DFT results

2H-MoTe2 [P63/mmc], Sn atom occupying a Mo lattice site, each chemical potential set to the energy per atom of the pure element
functional: r2SCAN+rVV10 with HSE06 band edges
remark: not checked against measurements
formation energy with Fermi level in mid gap: 2.99 eV
most stable charge with Fermi level in mid gap: -1 e